DFT results

| crystal | symmetry | system | method | remark | result | measured |
|---|---|---|---|---|---|---|
| aluminum | - | -1% uniaxial strain along [001] | MEAM (force field) | - | energy difference ΔE with respect to the unstrained lattice 0.372 meV atom⁻¹; uniaxial stress (tension positive) -0.724 GPa | - |
| cadmium telluride | - | +3% biaxial strain in the (001) plane, other dimensions held | SCAN | - | calculated band gap E_g 0.79 eV | unstrained CdTe (zincblende, F-43m): band gap = 1.49 eV (298 K, direct) |
| rock-salt scandium antimonide | - | - | DFT-r2SCAN | - | electronic density of states near the Fermi level (within about 0.2 eV) 0.145 states/eV per atom; isotropically averaged Drude plasma energy 2.629 eV; product of resistivity and electron mean free path, averaged over directions 49.88 10⁻¹⁶ Ω m² | - |
| ScGa2AlN4 | Cmmm | - | PET-OMAD-S (machine-learned potential) | - | atomic volume 9.6 Å3/atom | - |
| TiP-type zirconium monoarsenide | - | +1% biaxial strain in the (0001) plane | WC | - | electronic density of states near the Fermi level (within about 0.2 eV) 0.321 states/eV per atom; energy difference ΔE with respect to the unstrained lattice 2.238 meV atom⁻¹; mean in-plane stress σ_∥ (positive = tensile) 1.770 GPa | - |
| hcp Sr | P63/mmc | - | AM05 | without LO-TO splitting | highest-frequency Γ mode without LO–TO splitting 111 cm^-1 | - |
| Pt₇Sb | Fm3̄m | - | DFT-r2SCAN | doubtful | e-ph coupling constant 0.697 | - |
| VNbCN | P3m1 | - | DFT-PBEsol | - | lowest Γ-point phonon frequency excluding acoustic modes (imaginary reported as negative) 200.6 cm^-1; e-ph resistivity at 300 K (I ∥ ab) 21.83 μΩ-cm; c-axis ρ_e-ph at 300 K 24.20 μΩ-cm; e-ph coupling constant 0.497; mean free path of electrons at 300 K 4.895 nm | - |